Simulation summary

optB88-vdW//rev-vdW-DF2 gives the conversion of adsorbed CH$_3$C(CH$_2$)C(CH$_2$)(CH$_3$)O and adsorbed oxygen into adsorbed CH$_3$C(CH$_2$)(O)C(CH$_2$)CH$_2$ and adsorbed OH on Ru(10-11) (remark: the same calculation in rev-vdW-DF2 missed its lab check) a barrier height from the separately adsorbed reactants of 1.51 eV. optB88-vdW//rev-vdW-DF2 predicts that the reaction Mo(CH2CHCH2)Cp(CO)2* + H* → Mo(CH2CHCH2)(CO)2* + CpH* on Mo(110) (remark: the same calculation in rev-vdW-DF2 missed its lab check; only an estimate, as no saddle converged) has a barrier height from the separately adsorbed reactants of 2.82 eV.